DFT results

OFR2 gives AgRa₂ReS₂O₄ [I4/mmm] (remark: doubtful: the cell and its end members may not have kept one structure) an energy relative to the composition-weighted average of AgRa$_{2}$ReO$_{6}$ and AgRa$_{2}$ReS$_{6}$ in their Fm$\bar{3}$m forms of 64.83 meV/atom.